First-principles data

Task: estimate the r2SCAN+U result for In2AlMoO6 in R3 (600 K).
Answer: lattice heat conductivity 5.2 W/mK, lattice thermal conductivity κ_pure of isotopically pure material 5.3 W/mK, κph with boundary scattering for 100 nm grains 3.6 W/mK, lattice thermal diffusivity 1.6 mm²/s, CV per unit volume 3.38 MJ/(m³ K) and heat-capacity-weighted mean anharmonic linewidth relative to frequency (%) 3.5